Q: What does r²SCAN + SOC give for free carriers (electrons) in SnCa2O2S2 (space group C2/m)?
A: The Seebeck coefficient (1e+18 cm⁻³ doping, 300 K) is -634 μV/K, the Seebeck coefficient (1e+19 cm⁻³ doping, 300 K) is -436 μV/K, the Seebeck coefficient (1e+20 cm⁻³ doping, 300 K) is -243 μV/K and the Seebeck coefficient (1e+21 cm⁻³ doping, 300 K) is -74 μV/K.

Task: estimate the r²SCAN + SOC result for free holes in SnPd5Si (space group P4/mmm) (remark: The undoped crystal's own electrons and holes change the coefficient by 10 μV/K or more up to 10²⁰ per cm³ at 300 K, up to 10²¹ at 600 K and up to 10²¹ at 900 K, and the second set's often at heavier doping and lower temperature too. Those values hang on the overlap, and on giving electrons and holes the same relaxation time).
Answer: Seebeck coefficient (1e+18 cm⁻³ doping, 300 K) 4 μV/K, Seebeck coefficient (1e+19 cm⁻³ doping, 300 K) 4 μV/K, Seebeck coefficient (1e+20 cm⁻³ doping, 300 K) 4 μV/K and Seebeck coefficient (1e+21 cm⁻³ doping, 300 K) 8 μV/K

Q: What does HSE06 + SOC give for free carriers (electrons) in CuKS (space group Pnma)?
A: The Seebeck coefficient (1e+18 cm⁻³ doping, 300 K) is -455 μV/K, the Seebeck coefficient (1e+19 cm⁻³ doping, 300 K) is -261 μV/K, the Seebeck coefficient (1e+20 cm⁻³ doping, 300 K) is -96 μV/K and the Seebeck coefficient (1e+21 cm⁻³ doping, 300 K) is -33 μV/K.

Q: What does HSE06 + SOC give for free holes in wolframite-type NbScO4?
A: The Seebeck coefficient (1e+18 cm⁻³ doping, 300 K) is 755 μV/K, the Seebeck coefficient (1e+19 cm⁻³ doping, 300 K) is 556 μV/K, the Seebeck coefficient (1e+20 cm⁻³ doping, 300 K) is 360 μV/K and the Seebeck coefficient (1e+21 cm⁻³ doping, 300 K) is 176 μV/K.

Task: estimate the r²SCAN + SOC result for free holes in SnCuDy (space group P6_3mc) (remark: The undoped crystal's own electrons and holes change the coefficient by 10 μV/K or more up to 10²⁰ per cm³ at 300 K, up to 10²⁰ at 600 K and up to 10²¹ at 900 K, and the second set's often at heavier doping and lower temperature too. Those values, of which some even have their sign reversed, hang on the overlap, and on giving electrons and holes the same relaxation time. r2SCAN can close a real gap. In the DFT code and without spin-orbit coupling, HSE06 gives these bands no gap).
Answer: Seebeck coefficient (1e+18 cm⁻³ doping, 300 K) -13 μV/K, Seebeck coefficient (1e+19 cm⁻³ doping, 300 K) -13 μV/K, Seebeck coefficient (1e+20 cm⁻³ doping, 300 K) -13 μV/K and Seebeck coefficient (1e+21 cm⁻³ doping, 300 K) 2 μV/K

Q: What does HSE06 + SOC give for free carriers (electrons) in BiSnSr2P (space group P2_1/m)?
A: The Seebeck coefficient (1e+18 cm⁻³ doping, 300 K) is -302 μV/K, the Seebeck coefficient (1e+19 cm⁻³ doping, 300 K) is -128 μV/K and the Seebeck coefficient (1e+20 cm⁻³ doping, 300 K) is -34 μV/K.

Task: estimate the r²SCAN + SOC result for free carriers (electrons) in Sn2Sr3O7 (space group Cmcm).
Answer: Seebeck coefficient (1e+18 cm⁻³ doping, 300 K) -383 μV/K, Seebeck coefficient (1e+19 cm⁻³ doping, 300 K) -195 μV/K and Seebeck coefficient (1e+20 cm⁻³ doping, 300 K) -61 μV/K

Task: estimate the r²SCAN + SOC result for free holes in Ca2BN2F (space group Pnma).
Answer: Seebeck coefficient (1e+18 cm⁻³ doping, 300 K) 530 μV/K, Seebeck coefficient (1e+19 cm⁻³ doping, 300 K) 333 μV/K, Seebeck coefficient (1e+20 cm⁻³ doping, 300 K) 152 μV/K and Seebeck coefficient (1e+21 cm⁻³ doping, 300 K) 34 μV/K

Q: What does r²SCAN + SOC give for holes in PbVO3Cl (space group Pnma)?
A: The Seebeck coefficient (1e+18 cm⁻³ doping, 300 K) is 716 μV/K, the Seebeck coefficient (1e+19 cm⁻³ doping, 300 K) is 518 μV/K, the Seebeck coefficient (1e+20 cm⁻³ doping, 300 K) is 322 μV/K and the Seebeck coefficient (1e+21 cm⁻³ doping, 300 K) is 143 μV/K.

Task: estimate the r²SCAN + SOC result for electrons in LiMg(NH3)2(BH4)3 (space group P63/m).
Answer: Seebeck coefficient (1e+18 cm⁻³ doping, 300 K) -466 μV/K, Seebeck coefficient (1e+19 cm⁻³ doping, 300 K) -272 μV/K, Seebeck coefficient (1e+20 cm⁻³ doping, 300 K) -106 μV/K and Seebeck coefficient (1e+21 cm⁻³ doping, 300 K) -50 μV/K

Task: estimate the HSE06 + SOC result for free holes in NaCl-type YP.
Answer: Seebeck coefficient (1e+18 cm⁻³ doping, 300 K) -9 μV/K, Seebeck coefficient (1e+19 cm⁻³ doping, 300 K) -9 μV/K, Seebeck coefficient (1e+20 cm⁻³ doping, 300 K) -3 μV/K and Seebeck coefficient (1e+21 cm⁻³ doping, 300 K) 18 μV/K

Task: estimate the HSE06 + SOC result for free holes in HfTe5 (space group Cmcm).
Answer: Seebeck coefficient (1e+18 cm⁻³ doping, 300 K) 0 μV/K, Seebeck coefficient (1e+19 cm⁻³ doping, 300 K) 147 μV/K and Seebeck coefficient (1e+20 cm⁻³ doping, 300 K) 61 μV/K

Task: estimate the HSE06 + SOC result for electrons in MgHgTe2 (space group I-42d).
Answer: Seebeck coefficient (1e+18 cm⁻³ doping, 300 K) -230 μV/K, Seebeck coefficient (1e+19 cm⁻³ doping, 300 K) -81 μV/K and Seebeck coefficient (1e+20 cm⁻³ doping, 300 K) -22 μV/K

Q: What does r²SCAN + SOC give for free carriers (electrons) in ErNaS2 (space group R-3m)?
A: The Seebeck coefficient (1e+18 cm⁻³ doping, 300 K) is -535 μV/K, the Seebeck coefficient (1e+19 cm⁻³ doping, 300 K) is -338 μV/K, the Seebeck coefficient (1e+20 cm⁻³ doping, 300 K) is -156 μV/K and the Seebeck coefficient (1e+21 cm⁻³ doping, 300 K) is -43 μV/K.

Q: What does HSE06 + SOC give for electrons in In2O(AsO4) (space group P-1)?
A: The Seebeck coefficient (1e+18 cm⁻³ doping, 300 K) is -487 μV/K, the Seebeck coefficient (1e+19 cm⁻³ doping, 300 K) is -292 μV/K, the Seebeck coefficient (1e+20 cm⁻³ doping, 300 K) is -116 μV/K and the Seebeck coefficient (1e+21 cm⁻³ doping, 300 K) is -26 μV/K.

Task: estimate the r²SCAN + SOC result for electrons in LaPdSbO6 (space group P312).
Answer: Seebeck coefficient (1e+18 cm⁻³ doping, 300 K) -667 μV/K, Seebeck coefficient (1e+19 cm⁻³ doping, 300 K) -470 μV/K, Seebeck coefficient (1e+20 cm⁻³ doping, 300 K) -278 μV/K and Seebeck coefficient (1e+21 cm⁻³ doping, 300 K) -121 μV/K

Task: estimate the HSE06 + SOC result for holes in Ba2NiPtO6 (space group P-3m1).
Answer: Seebeck coefficient (1e+18 cm⁻³ doping, 300 K) 734 μV/K, Seebeck coefficient (1e+19 cm⁻³ doping, 300 K) 536 μV/K, Seebeck coefficient (1e+20 cm⁻³ doping, 300 K) 337 μV/K and Seebeck coefficient (1e+21 cm⁻³ doping, 300 K) 142 μV/K

Task: estimate the r²SCAN + SOC result for free holes in InScO3 (space group P6_3/mmc).
Answer: Seebeck coefficient (1e+18 cm⁻³ doping, 300 K) 766 μV/K, Seebeck coefficient (1e+19 cm⁻³ doping, 300 K) 568 μV/K, Seebeck coefficient (1e+20 cm⁻³ doping, 300 K) 371 μV/K and Seebeck coefficient (1e+21 cm⁻³ doping, 300 K) 188 μV/K

Q: What does HSE06 + SOC give for free holes in SnGe4O9 (space group C2)?
A: The Seebeck coefficient (1e+18 cm⁻³ doping, 300 K) is 728 μV/K, the Seebeck coefficient (1e+19 cm⁻³ doping, 300 K) is 530 μV/K, the Seebeck coefficient (1e+20 cm⁻³ doping, 300 K) is 334 μV/K and the Seebeck coefficient (1e+21 cm⁻³ doping, 300 K) is 148 μV/K.

Q: What does r²SCAN + SOC give for free carriers (electrons) in MgCaO2 (space group Pnma)?
A: The Seebeck coefficient (1e+18 cm⁻³ doping, 300 K) is -390 μV/K, the Seebeck coefficient (1e+19 cm⁻³ doping, 300 K) is -201 μV/K, the Seebeck coefficient (1e+20 cm⁻³ doping, 300 K) is -66 μV/K and the Seebeck coefficient (1e+21 cm⁻³ doping, 300 K) is -28 μV/K.

Q: What does HSE06 + SOC give for free carriers (electrons) in InPt2Zr2Sb (space group I-42d)?
A: The Seebeck coefficient (1e+18 cm⁻³ doping, 300 K) is -591 μV/K, the Seebeck coefficient (1e+19 cm⁻³ doping, 300 K) is -393 μV/K, the Seebeck coefficient (1e+20 cm⁻³ doping, 300 K) is -199 μV/K and the Seebeck coefficient (1e+21 cm⁻³ doping, 300 K) is -48 μV/K.

Q: What does r²SCAN + SOC give for free carriers (electrons) in Sr5As2P6 (space group C2/m)?
A: The Seebeck coefficient (1e+18 cm⁻³ doping, 300 K) is -472 μV/K, the Seebeck coefficient (1e+19 cm⁻³ doping, 300 K) is -290 μV/K, the Seebeck coefficient (1e+20 cm⁻³ doping, 300 K) is -168 μV/K and the Seebeck coefficient (1e+21 cm⁻³ doping, 300 K) is -52 μV/K.

Task: estimate the HSE06 + SOC result for free holes in GaTlSe2 (space group I4/mcm).
Answer: Seebeck coefficient (1e+18 cm⁻³ doping, 300 K) 487 μV/K, Seebeck coefficient (1e+19 cm⁻³ doping, 300 K) 290 μV/K, Seebeck coefficient (1e+20 cm⁻³ doping, 300 K) 107 μV/K and Seebeck coefficient (1e+21 cm⁻³ doping, 300 K) 21 μV/K

Task: estimate the HSE06 + SOC result for free carriers (electrons) in Mg(H2PO4)2·4H2O (space group P-1).
Answer: Seebeck coefficient (1e+18 cm⁻³ doping, 300 K) -406 μV/K, Seebeck coefficient (1e+19 cm⁻³ doping, 300 K) -215 μV/K and Seebeck coefficient (1e+20 cm⁻³ doping, 300 K) -68 μV/K